Simulation summary

compound & system & method & remark & result \\
\hline
rhombohedral LaAlO$_3$ & N$_{O}$-N$_{O}$ complex, most stable geometry for each charge state & DFT-HSE06 & rough, as the host's stress is far from linear; not checked against measurements & ΔV$_{rel}$ (q = +2, E$_F$ = E$_V$) 10.2 Å^3; defect relaxation volume in charge state +2 at E$_F$ = E$_{CBM}$ 7.3 Å^3 \\
CH$_3$CH$_2$I adsorbed on Ru(0001) precovered with 1.3 dmpd per nm² & 1.59 nm² cell, dmpd: 2,4-dimethylpentadienyl & rev-vdW-DF2 & this method missed its lab check on clean surfaces; the clean surface's cell may differ in width & coverage-induced change in adsorption energy from the clean surface (positive if weaker) 0.14 eV \\
zincblende AlAs & Be$_{Al}$-O$_{As}$ complex, charge 0, C3v symmetry, atom: the defect's Be, with 3 As as neighbours & DFT-r2SCAN & - & maximum eigenvalue of the atom's 3×3 on-site Hessian block (all other atoms frozen) 9.51 eV/Å²; on-site IFC (intermediate axis, other atoms fixed) 9.49 eV/Å²; lowest eigenvalue of the single-atom Hessian (all other atoms frozen) 3.03 eV/Å² \\
MoSi$_2$ deposited by thermal ALD (MoCl$_4$ pulse, then SiHCl$_3$ pulse, then H$_2$ pulse) on Mo/Si-terminated tetragonal MoSi$_2$(110) & doses: 10 Pa for 2 s then 100 Pa for 10 s then 100 Pa for 10 s, with 5 s purges & a mean-field microkinetic model on r²SCAN+rVV10//rev-vdW-DF2 (worse than guessing on published processes) & this model missed its lab check; some by-products' volatility is assumed; self-limited growth & net number of Mo atoms deposited per unit area per cycle at 300 °C 9.8 atoms/nm²; net number of Si atoms deposited per unit area per cycle at 300 °C 20 atoms/nm² \\
the aqueous cleavage of the Ta-O bond of TaO(OH)2-OTaO(OH)2 (a cluster model of Ta2O5) by HF2⁻ & 4 further explicit waters, etchant at 1 mol/L, a path on which the metal first binds the new group & ωB97M-V/SMD//B3LYP-D4 & this method missed its lab check; the metal has fewer neighbors than in many solids, so may react far more easily than its film; the metal may hold too few waters; ωB97M-V's barriers on metals are below measured ones; forms with a further bridge, which can be much lower, were left out & gas-phase electronic contribution to the activation free energy at 25 °C 109.1 kJ/mol; continuum solvation correction ΔΔG_solv to the free-energy barrier at 25 °C -44.9 kJ/mol; zero-point energy contribution to the Gibbs free energy of activation at 25 °C -4.6 kJ/mol; thermal enthalpy correction to ΔG‡ (excluding ZPE) at 25 °C -1.6 kJ/mol; entropic contribution (−TΔS‡) to the Gibbs free energy of activation at 25 °C 2.1 kJ/mol \\
reorganized amorphous SiO$_2$ surface with free OH sites after HF adsorption to a coverage of 0.7 nm⁻² & removal of one surface atom as H2O(g), 1.45 nm² slab cell & rev-vdW-DF2//r²SCAN+rVV10 & not checked against measurements; a rebuilt layer, which a real surface needn't reach; an upper bound; one patch of a glass that a learned potential made & ΔE$_{removal}$ at the most favorable site found, with any ligands drawn from the surface 4.61 eV \\
amorphous Al2O3 between TiN(001) electrodes & Ti atom (bonded to 5 N at 2.02 to 2.21 Å; 2.2 Å from the defect's centre; in the electrode's outer plane) at an O vacancy (2.2 Å into the amorphous Al2O3 from the electrode's outer plane) in a stack & r²SCAN ΔSCF & atoms' shifts narrowly missed their lab check; one small model of the interface; the stack has a lower, rebuilt form & Ti 2p chemical shift relative to the same atom in the absence of the defect -0.06 eV \\
alpha-Al$_2$O$_3$ & point defect Os$_{Al}$, charge +3, spin 1, about C1 symmetry, nucleus: O with 1 Os at 1.84 Å and 3 Al at 1.94 to 2.19 Å, 1.84 Å from the atom with the most spin & r²SCAN on HSE06 geometries & in a test radical the isotropic part was over 25% off the all-electron value & a$_{iso}$(¹⁷O) -7.59 MHz; electron–nuclear dipolar coupling constant T for ¹⁷O (A∥ = A$_{iso}$ + 2T) -9.93 MHz \\
gas-phase dissociative ionization e⁻ + MgCp(vinyl) → MgCp⁺ + C2H3 + 2 e⁻ & - & B2GP-PLYP-D3(BJ)//ωB97X-D3(BJ) & not checked against measurements & thermodynamic threshold energy at 0 K 9.65 eV \\
freestanding Hf$_{0.5}$Zr$_{0.5}$O$_2$ membrane with (100) faces and 6 cation layers, derived from the antipolar orthorhombic Pbca polymorph & bare slab biaxially strained by -1.5%, Hf and Zr on alternating cation planes, indices based on a 10.0 × 5.2 × 5.1 Å unit cell & LDA on r²SCAN+rVV10 geometries & not checked against measurements; it may have no barrier to the lower form; only metastable & E$_{surf}$ (mean of both faces, relative to the equally strained crystal) 2.22 J/m^2; energy relative to the unstrained bulk monoclinic (P21/c) phase 619.3 meV per cation; absolute value of the vacuum-level discontinuity across the film 0.39 eV \\
bare GaAs(110) surface & surface As atom (bonded to 2 Ga and As; 1.0 Å above the adsorbate-free surface's top heavy atom) beside reacted SF6 (split into F3S (with no bond to the surface) and 3 × F (on Ga)), adsorbed at a surface density of 0.74 × 10¹⁴ per cm² & HSE06 ΔSCF on r²SCAN+rVV10 geometries & its lab check passed, but had no case like this; other products may be lower & As 3d5/2 BE shift from the substrate signal 0.33 eV \\
monoclinic Ga$_2$O$_3$ & point defect Rh$_{Ga}$, Ga site in a shell of 6 O, mean radius 2.00 Å, charge states +2 and +1 with net moments of 2 μB and 1 μB respectively & HISS & such values missed their lab check & 0 K emission peak width (FWHM) for capture of a CBM electron by the +2 charge state 0.51 eV \\
the gas-phase reaction Ti(C5Me5)(OMe)3 → Ti(OMe)3 + C5Me5 & - & PBE0-D3(BJ) & not checked against measurements & ΔS(298 K, 1 bar) for the reaction 230 J/(mol K) \\
CH$_3$CH$_2$CHC on the mixed aluminum/ruthenium-terminated RuAl (110) surface & - & rev-vdW-DF2 & - & minimum adsorbate–surface C–Ru distance 1.90 angstrom; minimum adsorbate–surface C–Al distance 2.52 angstrom; max. C-C bond length (adsorbate) 1.53 angstrom \\
wurtzite Ga$_{0.67}$Sc$_{0.33}$N(0001) film sandwiched between C-terminated TaC(111) electrodes under short-circuit conditions & monodomain ordered-alloy ferroelectric (zigzag minority-cation chains) 8 cation layers thick, B1 TaC constrained to its in-plane lattice, abrupt interfaces & PBEsol on r²SCAN+rVV10 geometries & the same calculation in r2SCAN+rVV10 missed its lab check; includes any change in the interface's bonding & n-type SBH difference between polarization states (away from minus toward the electrode) -0.29 eV \\
adjacent Nb_Mo–O_Te complex in free-standing monolayer 2H-MoTe$_2$ & - & DFT-HSE06 & a lower bound, as the guest's own compounds aren't counted; not checked against measurements & formation energy in the neutral charge state (Mo-rich, bcc Nb and O$_2$ gas as the Nb and O reservoirs) -2.94 eV; formation energy in the neutral charge state (Te-rich, bcc Nb and O$_2$ gas as the Nb and O reservoirs) -3.44 eV \\